DFT results

Task: estimate the PW91 result for scandium orthoaluminate (R3c).
Answer: mean electron effective mass 3.24 m_e

Task: estimate the DFT (LDA) result for InAlO3 (Cm).
Answer: mean electron effective mass 0.28 m_e

Task: estimate the DFT-r2SCAN result for MgZnSiS4 (Imma).
Answer: mean electron effective mass 0.47 m_e

Q: What does r2SCAN+rVV10 give for Bi2Sb2SeTe5 (C2/m) (remark: doubtful: the gap is so narrow that the bands may be inverted)?
A: The mean electron effective mass is 0.10 m_e.

Q: What does DFT-PBEsol give for Li2Zn3Te4 (P-43m)?
A: The mean electron effective mass is 0.11 m_e.

Task: estimate the DFT-PBE result for Ag2AlGaTe4 (I-4).
Answer: mean electron effective mass 0.07 m_e

Task: estimate the PBE+D3(BJ) result for a sheet of BiSb5Se3Te6 (Cm) (1 layer).
Answer: mean electron effective mass 0.10 m_e

Task: estimate the DFT-r2SCAN result for Zr3TiCo4Sb4 (P-43m).
Answer: mean electron effective mass 1.73 m_e

Task: estimate the DFT-PBE result for YAlIn2N4 (Cmmm).
Answer: mean electron effective mass 0.10 m_e

Q: What does DFT-PBEsol give for Al5GaN6 (P31m)?
A: The mean electron effective mass is 0.29 m_e.

Experimentally, TiO2 (anatase, I41/amd) has an electron mass of 1 m_e (single crystal).
Q: What does DFT-PBE give for titanium(IV) oxide (P42/nmc)?
A: The mean electron effective mass is 0.71 m_e.

Task: estimate the rVV10 result for a sheet of MoSTe (Cm) (1 layer) (remark: doubtful).
Answer: mean electron effective mass 0.91 m_e

Q: What does PBE+D3(BJ) give for Bi4SeS3Cl4 (Pm)?
A: The mean electron effective mass is 0.46 m_e.

Task: estimate the PBE+D4 result for Ga2TeSe (P3m1).
Answer: mean electron effective mass 0.07 m_e

Task: estimate the DFT-PBEsol result for Hf2MoWO10 (Pm).
Answer: mean electron effective mass 2.52 m_e

Task: estimate the DFT-PBE result for ZrMoTeO8 (P3m1) (remark: doubtful).
Answer: mean electron effective mass 3.17 m_e